First-principles data

Compound & System & Functional & Remark & E$_c$,int from the path's maximum slope, forward direction [MV/cm] & Theoretical intrinsic coercivity from the steepest slope of the polarization-reversal path, backward [MV/cm] \\
\hline
w-AlN with 12.5% of the cation sites occupied by Mg and 12.5% by Zr (dopants filling adjacent c-planes in sequence) & stress-free Al$_{36}$Mg$_6$Zr$_6$N$_{48}$ supercell, coherent polarization reversal via the layered hexagonal structure & DFT (LDA) & the same calculation in r2SCAN+rVV10 missed its lab check; real films switch at far lower fields & 22.4 & 21.8 \\
wurtzite GaN doped with 8.33% In on the cation sites & biaxially strained (+1%) (0001) film, single Ga$_{44}$In$_4$N$_{48}$ SQS, coherent polarization reversal through the layered hexagonal phase & DFT (r2SCAN) & the same calculation in r2SCAN+rVV10 missed its lab check; real films switch at far lower fields & 41.6 & 41.6 \\